AgLa3Y2 intermetallic (space group P4/mmm) by DFT (PBEsol) -> formation energy -0.04 eV/atom
BaSr2Mg intermetallic (space group P4/mmm) by BLYP -> formation energy -0.03 eV/atom
titanium(IV) phosphide (Ti3P4) (space group Pnma) by DFT-LDA (remark: doubtful: it includes the strain energy of another functional's geometry) -> formation energy -0.94 eV/atom
CuSbS (space group Pnma) by DFT (PBEsol) -> formation energy -0.15 eV/atom
caesium lead bromide (CsPbBr3) (space group R-3c) by hybrid DFT (HSE06) -> formation energy -1.46 eV/atom
YPdZn4 intermetallic (space group R3m) by r²SCAN+SOC -> formation energy -0.41 eV/atom
MgPtPd2 intermetallic (space group P4/mmm) by DFT-LDA -> formation energy -0.52 eV/atom
ZnWN2 (space group P63mc) by r²SCAN+SOC -> formation energy -0.42 eV/atom
Al2AuCu9 intermetallic (space group P-3m1) by DFT (r2SCAN) -> formation energy -0.12 eV/atom
Ru2CuAl3 intermetallic (space group P4/mmm) by rMS-RPBEl (remark: doubtful: it includes the strain energy of another functional's geometry) -> formation energy -0.62 eV/atom
Ge4Se3Te (space group Cmmm) by r²SCAN+SOC -> formation energy -0.08 eV/atom
Ta3Ga3B (space group Imm2) by DFT (PBEsol) -> formation energy -0.12 eV/atom
IrPt2Sn (space group P4/mmm) by DFT (r2SCAN) -> formation energy -0.23 eV/atom
TlCdFBr2 (space group P2_1/m) by DFT (r2SCAN) (remark: doubtful: it includes the strain energy of another functional's geometry) -> formation energy -1.50 eV/atom
YNiMnZn (space group R3m) by vdW-DF-C09 -> formation energy -0.07 eV/atom
HfAuLi2 intermetallic (space group F-43m) by DFT-LDA -> formation energy -0.24 eV/atom
PbH2CdO2Cl2 (space group P3m1) by DFT (PBEsol) -> formation energy -1.13 eV/atom
Li2CdGeSe2S2 (space group P1) by MACE-MPA-0 (machine-learned potential) -> formation energy -0.81 eV/atom
GaAl6P4As3 (space group R3m) by DFT (r2SCAN) -> formation energy -0.66 eV/atom
K2Cd2SSe2 (space group C2/m) by mBEEF -> formation energy -1.01 eV/atom
RaMgAsH (space group P3m1) by DFT (PBEsol) -> formation energy -0.76 eV/atom
niobium manganese telluride NbMnTe4 (space group P2/m) by vdW-DF-cx (remark: doubtful: it includes the strain energy of another functional's geometry) -> formation energy -0.22 eV/atom
SrNiAuZn2 (space group Cmcm) by BEEF-vdW -> formation energy -0.37 eV/atom
ZrTaAlC (space group P63mc) by revTPSS -> formation energy -0.70 eV/atom